{"compound": "gaseous Pt(C2H4)(CO)3", "system": "name: tricarbonyl(ethylene)platinum", "method": "ωB97M-V//ωB97X-D3(BJ)", "platinum 5d content of the orbital vacated by vertical electron removal [%]": 48, "carbon 2p content of the orbital vacated by vertical electron removal [%]": 27, "carbon 2s content of the orbital vacated by vertical electron removal [%]": 11, "oxygen 2p content of the orbital vacated by vertical electron removal [%]": 9, "vacated-MO fraction outside the free atoms' occupied AO shells (vertical ionization) [%]": 5, "r.m.s. radius of the orbital that loses an electron on vertical ionisation [Å]": 1.8}
{"compound": "gaseous Pt(CO)2(OH2)", "system": "name: aquadicarbonylplatinum", "method": "ωB97M-V//ωB97X-D3(BJ)", "platinum 5d content of the orbital vacated by vertical electron removal [%]": 56, "platinum 6s content of the orbital vacated by vertical electron removal [%]": 24, "oxygen 2p content of the orbital vacated by vertical electron removal [%]": 8, "carbon 2p content of the orbital vacated by vertical electron removal [%]": 7, "r.m.s. radius of the orbital that loses an electron on vertical ionisation [Å]": 1.5}
{"compound": "gaseous PtH2", "system": "name: platinum dihydride", "method": "ωB97M-V//ωB97X-D3(BJ)", "platinum 5d content of the orbital vacated by vertical electron removal [%]": 68, "platinum 6s content of the orbital vacated by vertical electron removal [%]": 25, "hydrogen 1s content of the orbital vacated by vertical electron removal [%]": 6, "r.m.s. radius of the orbital that loses an electron on vertical ionisation [Å]": 1.3}